Calculated properties

[r2SCAN meta-GGA] ordered Ga0.875Al0.125P0.25As0.75 (space group R3m), Ge(Ga) (site 6 of 7), site fraction 1/21: substitution energy E_sub = 1.82 eV
[vdW-DF2] Cu5RuTi6 (space group P4mm), V(Cu) (q = 0) (site 3 of 5), 48-atom supercell, elemental reference states (remark: doubtful: it includes the strain energy of another functional's geometry): energy of formation = 0.64 eV
[SOGGA] LaAt3, Br substituting for At (2-fold site) in a sheet, 1 in 24: electron affinity = 3.63 eV
[optB88-vdW] Zr4CN(110) slab (space group I41md), film thickness 10.8 Å (remark: doubtful: it includes the strain energy of another functional's geometry): γ_surf = 2.42 J/m^2
[HSE12s] Al3CuCo2 (space group P4/mmm), Cd(Cu), site fraction 1/4 (remark: doubtful: it relaxed to a cell whose proportions differ from the given one's by over 8%): density of electronic states g(E) within roughly 0.4 eV on either side of the Fermi level = 0.234 states/eV per atom
[r2SCAN meta-GGA] Cu4ZnCdSn2S8 (space group C2): formation energy from the elements = -0.55 eV per atom
[TM] Ga2Ca2O5 (space group Ima2), Lu(Ca), 12.5% Lu doping: theoretical width of the largest electronic gap close to EF = 2.371 eV, theoretical electronic gap between occupied and empty levels = 0.000 eV
[DFT (PBEsol)] GaPt2YSi(100) slab (space group P4/nmm), film thickness 8.3 Å: γ_surf = 1.44 J/m^2
[r²SCAN+SOC] ordered Hf1.5Zr0.5CN(010) slab (space group C2/m), film thickness 6.5 Å: density of electronic states g(E) within roughly 0.2 eV on either side of the Fermi level = 0.545 states/eV per atom
[r2SCAN meta-GGA] BiSnPt2, (001)-oriented film, t_film ≈ 15 Å, surface ∥ parent {10-10}_hex: E_vac − EF = 4.25 eV
[optB88-vdW] ZrHfCTe (space group P-3m1): density of electronic states g(E) within roughly 0.4 eV on either side of the Fermi level = 0.264 states/eV per atom
[HSE06 hybrid DFT] RuMn2Nb3 (space group P4/mmm), Hf(Nb) (next to 8 Mn and 6 Nb), site fraction 1/12: density of electronic states g(E) within roughly 0.4 eV on either side of the Fermi level = 0.335 states/eV per atom
[DFT (PBEsol)] Ca2CdSbBi (space group Cmc21), (100) surface, 9.3 Å film: γ_surf = 0.81 J/m^2
[HISS] Y2RhSi2 (space group C2/m), Ag substituting for Rh, 1 in 6: density of electronic states g(E) within roughly 0.4 eV on either side of the Fermi level = 0.422 states/eV per atom
[AM05] Ga2PtIrLa (space group Cmme), Sn(Ga) (5-fold site), site fraction 1/12 (remark: doubtful: it includes the strain energy of another functional's geometry): substitution energy E_sub = 0.58 eV
[DFT (PBEsol)] Ca4Au5Si3 (space group Cm): density of electronic states g(E) within roughly 0.4 eV on either side of the Fermi level = 0.347 states/eV per atom
[HSE06 hybrid DFT] AlZnLa(110) slab (space group C2/m), film thickness 11.8 Å: density of electronic states g(E) within roughly 0.2 eV on either side of the Fermi level = 0.464 states/eV per atom
[DFT (PBEsol)] Sn2Ir2Ce(100) slab (space group P4/nmm), film thickness 8.8 Å: γ_surf = 0.99 J/m^2
[HSE06 hybrid DFT] Pd7Ag2 (space group P-31m): theoretical bandgap = 0.00 eV
[PET-OMat-S (machine-learned potential)] ScSbSe (space group P4/nmm): elastic tensor component C44 = 19.45 GPa, isotropic Poisson ratio (VRH) = 0.239, longitudinal acoustic velocity (polycrystalline average) = 4.162 km/s, shear sound speed (polycrystalline) = 2.437 km/s, θD^el = 277.6 K
[DD-RSH-CAM] NbCrBa2O6 (space group Fm-3m) (remark: not the ground state): theoretical width of the largest electronic gap close to EF = 4.674 eV, theoretical electronic gap between occupied and empty levels = 4.674 eV, largest on-site spin moment = 2.671 μ_B
[DFT-LDA] GaIn2P2As(010) slab (space group Cm), film thickness 6.1 Å: electron affinity = 4.70 eV
[PET-OMat-S (machine-learned potential)] Ir4MnCa2P3 (space group P-4m2) (remark: not the ground state): formation energy from the elements = -0.74 eV per atom
[r²SCAN+rVV10] Ga4Ni3MnY2 (space group P-4m2), V(Ga) (q = 0) (site 2 of 3), 30-atom supercell: density of electronic states g(E) within roughly 0.4 eV on either side of the Fermi level = 0.600 states/eV per atom, spin polarization near the Fermi level = -2.38 %, largest on-site spin moment = 3.853 μ_B